Computed values

Crystal	Case	Functional	Remark	Result
a free-standing (100) film of 6 cation layers cut from monoclinic (P21/c) ZrO2	with 1 × (O replaced by 2 F) on each face per 28 Å² cell	one-shot HSE06 on r²SCAN+rVV10 orbitals and geometries	not checked against measurements; the k-mesh can miss a band edge	electron affinity (from the bulk band edge, mean of both faces) 4.38 eV
a free-standing (100) film of 8 cation layers cut from tetragonal (P42/nmc) HfO2	indexed on a 3.6 × 3.6 × 5.2 Å cell, with 4 H2O taken up on each face per 37 Å² cell	r²SCAN+rVV10	not checked against measurements; it may have no barrier to the lower form; some molecules are loosely bound and turn easily; sensitive to the arrangement of H; only metastable; the k-mesh can miss a band edge	electron affinity (from the bulk band edge, face with the higher vacuum level) 2.18 eV; electron affinity (from the bulk band edge, face with the lower vacuum level) 1.60 eV
slab model of the orthorhombic Pca21 Hf<sub>0.5</sub>Zr<sub>0.5</sub>O<sub>2</sub> (101) surface (free-standing, 8 cation layers)	c as the polar axis, Hf layers alternating with Zr layers, 37 Å² surface cell with 2 H⁺ bound to the negative side and 2 OH⁻ to the positive side	r²SCAN+rVV10	not checked against measurements; it may have no barrier to the lower form; sensitive to the arrangement of H; only metastable; the k-mesh can miss a band edge	electron affinity (from the bulk band edge, polarization's positive face) 1.36 eV; electron affinity (from the bulk band edge, polarization's negative face) 0.80 eV